Calculated properties

PBEsol ΔSCF on r²SCAN+rVV10 geometries predicts that a surface Hf atom (bonded to 4 F and 4 O; 2.2 Å below the adsorbate-free surface's top heavy atom) beside reacted AlHMe2 (split into CH3Al (on F) and CH4 (with no bond to the surface)) on fluorinated monoclinic HfO$_2$($\bar{1}$11) surface (18.3 F/nm²) (coverage = 0.76/nm2) (remark: its lab check passed, but had no case like this; the surface is metastable, as it has a lower form; its calibration, in a metal, may not carry over; other products may be lower; less sure, as electrons probably drifted into a level that the hole pulls down; less sure for a transition metal in a compound) has a binding energy E$_b$ of the hafnium 4f7/2 level with respect to the vacuum level of the surface without adsorbates (calibrated to one measured line) of 24.33 eV. r²SCAN on HSE06 geometries predicts that the gallium–vacancy complex (Ga$_\text{Hf}$–V$_\text{O}$) in HZO (Pc) (polar orthorhombic phase, Hf and Zr in alternate (001) planes, charge -2, spin 1/2, on the O site with 2 Hf and 1 Zr at a mean 2.11 Å, about C1 symmetry, nucleus: Hf with 6 O at 2.03 to 2.33 Å, 3.3 Å from the atom with the most spin) has a net spin within the atom's Voronoi cell of 0.101 electrons.